First-principles data

Task: estimate the HSE06 on r2SCAN geometries result for an In atom (bonded to 6 O; 3.56 Å from the defect) at interstitial H (charge -1; as H on metal; nearest metals In at 1.8 Å, In at 2.3 Å, Ga at 2.4 Å, Ga at 2.6 Å and Ga at 2.9 Å) in In-Ga-O in the amorphous phase (In:Ga at. ratio 3:1) (remark: such values missed their lab check, which had only other elements; a learned potential made the glass; it may ionize in a larger cell; usually not the lowest form at this charge).
Answer: nuclear quadrupole interaction constant C_Q(¹¹⁵In) 164 MHz

Q: What does G0W0 from r2SCAN + r2SCAN relaxation energies give for As on Zn's site in MgZn7Se8 in F-43m (an ordered alloy, on the 4b site with 4 Se neighbours at a mean 2.47 Å) (remark: the host's gap may be too narrow; not converged with the cell's size; not checked against measurements)?
A: The (+/0) thermodynamic transition level above the valence band edge is 2.07 eV and the (0/-) thermodynamic transition level above the valence band edge is 2.33 eV.

Q: What does ωB97M-V/SMD//B3LYP-D4 with 12 explicit outer waters give for the aqueous equilibrium [Pb(C2H3N3)(H2O)5]²⁺ + C2H3N3 ⇌ [Pb(C2H3N3)2(H2O)3]²⁺ + 2 H2O (ligand, in any protonation state: 1,2,4-triazole) (remark: this method missed its lab check; the method's mean absolute error on like measurements is 2.5 log units)?
A: The log10 of the association constant at 25 °C is -1.2 and the ΔrG⦵(25 °C) is 6.6 kJ mol⁻¹.

Task: estimate the transition-state theory with Eckart tunneling on ωB97M-V//ωB97X-D3(BJ) result for the gas-phase reaction Si(CH3)2(N(CH3)2)2 + Si(NH2)(OSiH3)3 → Si(CH3)2(NH2)(N(CH3)2) + Si(OSiH3)3(N(CH3)2) (second reactant: a molecular model of an amino group on oxide; surface modeled: silicon oxynitride) (remark: not checked against measurements; part of the path wasn't followed, so the barrier may be higher).
Answer: log₁₀ of the second-order rate constant (cm³ molecule⁻¹ s⁻¹) in the infinite-pressure limit at 100 °C -33.7, log₁₀ of the second-order rate constant (cm³ molecule⁻¹ s⁻¹) in the infinite-pressure limit at 200 °C -30.8, log₁₀ of the second-order rate constant (cm³ molecule⁻¹ s⁻¹) in the infinite-pressure limit at 300 °C -28.8 and log₁₀ of the second-order rate constant (cm³ molecule⁻¹ s⁻¹) in the infinite-pressure limit at 400 °C -27.4

Task: estimate the B2GP-PLYP-D3(BJ)//ωB97X-D3(BJ) result for the gas-phase dissociative ionization e⁻ + FeCpEt(CO)2 → FeCpEt(CO) + CO⁺ + 2 e⁻ (remark: not checked against measurements; a ground state's spin is unsure).
Answer: thermodynamic threshold energy at 0 K 15.73 eV

Q: What does CCSD(T)//ωB97X-D3(BJ) give for gaseous GaCl(NMe2) (name: chloro(dimethylamido)gallium) (remark: not checked against measurements; the ion is at best metastable)?
A: The IE_ad is 7.22 eV.

Task: estimate the r2SCAN+rVV10 with HSE06 band edges result for the point defect Crᵢ in ordered Ga₀.₅Al₀.₅Sb in P4̄m2 (ordered alloy, under the most favorable growth conditions for the defect, Δμ_Cr = -0.13 eV relative to the elemental phase) (remark: a lower state may be missing; not checked against measurements).
Answer: formation energy (charge +1, Fermi level at VBM) 1.09 eV and defect formation energy E^f for a mid-gap Fermi level 1.64 eV

Q: What does LAK ΔSCF on r2SCAN geometries give for an In atom (with a share of the trapped electrons; neighbours O at 2.14, 2.18, 2.19 and 2.24 Å; nearest metal In at 3.04 Å; 4.88 Å from the defect) at interstitial H (charge -1; as a hydroxyl; nearest metals In at 2.3 Å, In at 2.7 Å, In at 2.7 Å, In at 2.8 Å and In at 3.1 Å) in amorphous In2O3 (remark: not checked against measurements; a learned potential made the glass; it may ionize in a larger cell; metals trap two of the electrons, and in HSE06 such forms are almost never as stable as charge +1; includes a lasting rearrangement of the glass; without the cell's charged background, about 0.2 eV higher per unit of positive charge)?
A: The In 3d core-level shift (CLS) from the mean In binding energy in the pristine film is -0.41 eV.

Q: What does DD-RSH-CAM give for the point defect Pb(Al) in ordered Sc₀.₁₂₅Al₀.₈₇₅N in Cm (chemically ordered alloy, 2a site, 4 N neighbors, mean bond length 1.91 Å)?
A: The distance between Pb and its nearest neighbor N in the +1 charge state is 2.09 angstrom, the magnitude of the Pb displacement from its lattice site for defect charge +1 is 0.02 angstrom, the distance between Pb and its nearest neighbor N in the 0 charge state is 2.19 angstrom, the magnitude of the Pb displacement from its lattice site for defect charge 0 is 0.07 angstrom, the distance between Pb and its nearest neighbor N in the -1 charge state is 2.26 angstrom and the magnitude of the Pb displacement from its lattice site for defect charge -1 is 0.08 angstrom.

Task: estimate the PBE0-D3(BJ)//ωB97X-D3(BJ) result for the gas-phase dissociative ionization e⁻ + CoFCl(tmeda) → CoCl(tmeda) + F⁺ + 2 e⁻ (tmeda: tetramethylethylenediamine) (remark: not checked against measurements).
Answer: thermodynamic threshold energy at 0 K 22.55 eV

Task: estimate the DD-r2SCAN result for vanadium (V, which isn't a vacancy) on Ti's site in rutile TiO2 in P42/mnm (net spin 1 μB at charge 0 and 2 μB at charge -1) (remark: depends on the cell's size; such values missed their lab check).
Answer: E(q = 0, Req of q = -1) − E(q = 0, Req of q = 0) 0.98 eV, electron–phonon coupling strength (Huang–Rhys factor) in charge state 0, from the geometry of charge state -1 27, effective harmonic phonon energy of the q = 0 potential energy curve in the 0/-1 configuration coordinate diagram 30 meV, E(q = -1, Req of q = 0) − E(q = -1, Req of q = -1) 1.13 eV, electron–phonon coupling strength (Huang–Rhys factor) in charge state -1, from the geometry of charge state 0 36 and effective harmonic phonon energy of the q = -1 potential energy curve in the 0/-1 configuration coordinate diagram 26 meV

Q: What does LAK on r2SCAN geometries give for a Ga atom (bonded to 5 O at 1.88 to 2.04 Å) in amorphous In-Ga-Zn oxide (In:Ga:Zn = 1:2:1) (defect-free, quenched sample 7) (remark: such values missed their lab check; a learned potential made the glass; the sign means little, as η is near 1)?
A: The ⁷¹Ga QCC (C_Q) is 8.4 MHz.

Task: estimate the optB86b-vdW on r2SCAN geometries result for Ta migration by the vacancy mechanism in RhSi in Pnma (on Rh's site, paired with a vacancy of Rh, axes b < a < c) (remark: not checked against measurements; may not be converged with the cell's size).
Answer: impurity–vacancy binding energy (positive if attractive) 0.29 eV

Q: What does PBEsol ΔSCF on r2SCAN geometries give for Cl on S's site next to P on S's site in 2H-MoS2 in P63/mmc (2H polytype, at the measured lattice, charge 0, atom: P with 3 Mo at 2.43 Å, part of the defect) (remark: such values missed their lab check, which had only other elements)?
A: The P 2p core-level binding energy shift relative to substitutional P on the S site in charge state -1 is 0.45 eV.

Q: What does r2SCAN+rVV10 give for the reaction O-H* + O-SiH(NMe2)2* → (O)2SiH(NMe2)* + HNMe2 (later ligand exchange; following O-H* + SiH(NMe2)3 → O-SiH(NMe2)2* + HNMe2; the grafted Si is bonded to one O of the surface) on hydroxylated monoclinic HfO₂(1̄11) surface bearing 2.3 terminal OH and 2.3 bridging OH per nm² (1.31 nm² supercell) (remark: other bonds change too)?
A: The zero-point-energy contribution to the activation barrier is -0.12 eV and the zero-point energy correction to ΔE, products separated is -0.07 eV.

Q: What does r2SCAN with semicore states give for an In atom (bonded to 6 O at 2.16 to 2.24 Å) in amorphous In-Zn oxide (In:Zn = 1:5) (defect-free, quenched sample 3) (remark: such values missed their lab check, which had only other elements; a learned potential made the glass)?
A: The nuclear quadrupole interaction constant C_Q(¹¹⁵In) is 199 MHz.

Q: What does RPBE give for a Ge dangling bond (backed by three Ge) near the interface of GeO2 on Ge(001) (model 2) (0.2 Å into the Ge from interface 2, total charge 0, reaction: Ge• + H2 → Ge-H + H) (remark: one path at one site in one model; not checked against measurements)?
A: The ΔE_rxn (separated reactants → separated products) is 1.93 eV.

Q: What does DFT-r2SCAN give for a Ga atom (with a share of the trapped electrons; neighbours O at 1.86, 1.93 and 2.01 Å; nearest metal Ga at 2.59 Å; 2.78 Å from the defect) at interstitial H (charge -1; as a hydroxyl; nearest metals Ga at 2.5 Å, In at 2.7 Å, Ga at 2.8 Å, Ga at 3.0 Å and In at 3.1 Å) in In-Ga-O in the amorphous phase (In:Ga at. ratio 1:2) (remark: not checked against measurements; a learned potential made the glass; metals trap two of the electrons, and in HSE06 such forms are almost never as stable as charge +1; without the cell's charged background, about 0.2 eV higher per unit of positive charge; with the core hole its sign may differ)?
A: The initial-state Ga 1s core-level binding energy shift relative to the Ga average in the defect-free film is -0.21 eV and the initial-state Ga 1s core-level shift (CLS) from the same atom's binding energy in the pristine structure is -0.12 eV.

Task: estimate the r2SCAN+rVV10 result for perovskite BaTiO₃ with 2 In substituting for Ti and 1 O vacancy per 8 formula units (lowest-energy configuration found, zero stress, space group P1, pseudocubic axes with a ≤ b ≤ c) (remark: this method missed its lab check).
Answer: soft-mode frequency (E ∥ a) 252 cm⁻¹, polar soft-mode frequency ωSM along b 252 cm⁻¹, soft-mode frequency ωs in the c direction 224 cm⁻¹, proportion of the ionic dielectric response along a arising from the soft phonon 0.18, soft-mode fraction of the ionic dielectric constant along b 0.20 and Δε_soft/ε_ion along c 0.29

Task: estimate the transition-state theory on rev-vdW-DF2//r2SCAN+rVV10 result for the reaction O-ZnMe* + H2O → O-Zn(OH)* + CH4 (co-reactant's ligand exchange; following O-H* + ZnMe2 → O-ZnMe* + CH4; the grafted Zn is bonded to one O and one OH of the surface) on OH-covered wurtzite ZnO(0001) with 5.6 bridging OH groups per nm² (1.08 nm² surface cell) (remark: r2SCAN+rVV10 missed its lab check on barriers; a lower path may exist; the barrier may be largely the molecule's release from another site; the polar slab has an unscreened field).
Answer: log10 of the number of barrier crossings per second per free site from the gas at 1 Torr, 200 °C -1.3, log10 of the number of barrier crossings per second per free site from the gas at 1 Torr, 300 °C -0.8, log10 of the number of barrier crossings per second per free site from the gas at 1 Torr, 400 °C -0.5, log10 of the surface reaction rate constant in s⁻¹, starting from the adsorbed state, at 100 °C -3.9, log10 of the surface reaction rate constant in s⁻¹, starting from the adsorbed state, at 200 °C -0.4 and log10 of the surface reaction rate constant in s⁻¹, starting from the adsorbed state, at 300 °C 1.9

Q: What does ωB97M-V/SMD//B3LYP-D4 with no outer waters give for [Cu(C₆H₁₂NO₄)(H₂O)₂]+ in water (distorted octahedral, doublet, ligand bound by 2 alcohol OH, 1 amine N and 1 carboxyl O, protonated at coordinated alcohol O ×2; ligand, in any protonation state: bicinate)?
A: The E(HOMO) is -9.781 eV, the LUMO energy (may be a diffuse state) is -0.560 eV, the solvation free energy (continuum model) is -350.2 kJ mol⁻¹ and the dipole moment about the center of mass is 13.86 D.

Q: What does r2SCAN on HSE06 geometries give for the point defect Sb(Hf) in hafnium silicate (HfSiO₄) in I4₁/amd (charge 0, spin 1/2, about D2d symmetry, nucleus: Hf with 8 O at 2.11 to 2.27 Å, 3.63 Å from the atom with the most spin, mean of 4 alike) (remark: this charge is never the stable one)?
A: The spin-up minus spin-down electron count in the atom's Voronoi cell is -0.001 electrons.

Q: What does DFT-PBEsol give for the band of the Si-O stretch of OH bonded to Si (mixed with the motion of the slab's own bonds; one mode per cell) at the reacting site before the step O-H* + O-Hf(OMe)3* → (O)2Hf(OMe)2* + MeOH (earlier: Hf(OMe)4 monomer binds at O-H and loses OMe as MeOH) on amorphous SiO2 with 4.1 OH per nm² (1.5 nm² cell) (remark: not checked against measurements; one small patch, and a learned potential made the glass)?
A: The IIR per cell (E ⊥ surface) is 6.7 km/mol.

Task: estimate the DFT-r2SCAN result for Zr at the Σ13 (31-40)[0001] symmetric tilt grain boundary in hcp Ru (one solute atom per 0.83 nm²) (remark: not checked against measurements; the host has moments that may be an artifact).
Answer: free-surface segregation energy, ΔE_seg^FS, relative to substitutional solute in bulk Ru, for the lowest-energy site on either fracture surface (negative = segregation favored) -1.90 eV